Simulation summary

ZrRu2RhB (P4/mmm, #123) was studied in r2SCAN, where its ρλ product along the least favorable axis equals 20.2 ×10⁻¹⁶ Ω m².
Within r2SCAN, Sc2Hf2N3 (C2/m) is found to have a ρλ product along the least favorable axis of 32.0 ×10⁻¹⁶ Ω m².
YAg2Te3 (C2/m, #12) was studied in r2SCAN+rVV10, where its ρλ product along the least favorable axis equals 77.3 ×10⁻¹⁶ Ω m².
Within r2SCAN, Sc2Zn15Al2 (R-3m, #166) is found to have a ρλ product along the least favorable axis of 23.4 ×10⁻¹⁶ Ω m².
Within r2SCAN+rVV10, Sb2Br9 (P-3m1, #164) is found to have a ρλ product along the least favorable axis of 359 ×10⁻¹⁶ Ω m².
Pa2ZnSi3 (P-6m2, #187) was studied in r2SCAN, where its ρλ product along the least favorable axis equals 23.9 ×10⁻¹⁶ Ω m².
Within r2SCAN, Pd4Ga3Si (R3, #146) is found to have a ρλ product along the least favorable axis of 19.0 ×10⁻¹⁶ Ω m².
Within r2SCAN, Ta2V3Ru (R-3m, #166) is found to have a ρλ product along the least favorable axis of 13.0 ×10⁻¹⁶ Ω m².